First-principles data

hybrid DFT (HSE06) run on tetragonal FeAl5 (I4/mcm), neutral Al on the Fe site (Al_Fe), 24-site supercell, μ_Al at the Al-rich limit (remark: doubtful: it includes the strain energy of another functional's geometry) finished: defect formation energy = 0.41 eV
DFT (PBEsol) run on rhombohedral Zr4CuC2N (R-3m), neutral Cu monovacancy (V_Cu), 32-atom simulation cell, with respect to the elemental phases finished: defect formation energy = 0.67 eV
TM run on monoclinic KMgAuSe2 (P2/c), neutral K monovacancy (V_K), 30-atom simulation cell, with respect to the elemental phases (remark: doubtful: it includes the strain energy of another functional's geometry) finished: defect formation energy = 3.29 eV
hybrid DFT (HSE06) run on cubic Ba3Bi4O12 (Im-3), neutral native Bi interstitial (Bi_i), 38-atom simulation cell, with respect to the elemental phases (remark: doubtful: it includes the strain energy of another functional's geometry) finished: defect formation energy = -2.65 eV
DFT (PBEsol) run on Cd3Hg5Te8 (Cm), neutral Te vacancy (site 5 of 8), 32-atom cell, from the pure elements finished: defect formation energy = 1.91 eV
r²SCAN+SOC run on monoclinic Ta2WV3C6 (C2/m), neutral Ta monovacancy (v_Ta), 24-atom simulation cell, with respect to the elemental phases finished: defect formation energy = 4.03 eV
SevenNet-l3i5 (machine-learned potential) run on Sc6Sn2O (Fm-3m), neutral Sn vacancy, 36-atom cell, from the pure elements finished: defect formation energy = 3.10 eV
hybrid DFT (HSE06) run on rhombohedral IrNiGe2Si2 (R-3m), neutral Si on the Ir site (Si_Ir), 24-atom simulation cell, with respect to the elemental phases (remark: doubtful: it includes the strain energy of another functional's geometry) finished: defect formation energy = 2.42 eV
DFT (r2SCAN) run on rhombohedral Sc4Ru3Ga (R-3m), neutral Ru on the Sc site (Ru_Sc) (next to 1 Ga, 7 Ru and 6 Sc), 32-atom simulation cell, with respect to the elemental phases finished: defect formation energy = 2.27 eV
r²SCAN+SOC run on trigonal Au3Ag3In2 (P3m1), neutral In monovacancy (V_In) (next to 3 Ag and 6 In), 32-atom simulation cell, with respect to the elemental phases (remark: doubtful: it includes the strain energy of another functional's geometry) finished: defect formation energy = -0.24 eV
TM run on CuSO4, neutral Cu monovacancy (V_Cu) in a sheet, 24-atom simulation cell, with respect to the elemental phases (remark: doubtful: it includes the strain energy of another functional's geometry) finished: defect formation energy = 1.72 eV
OFR2 run on AgCu8Sn3 (C2), neutral Ag-on-Sn antisite (next to 12 Cu), 48-atom cell, from the pure elements (remark: doubtful: it includes the strain energy of another functional's geometry) finished: defect formation energy = 0.16 eV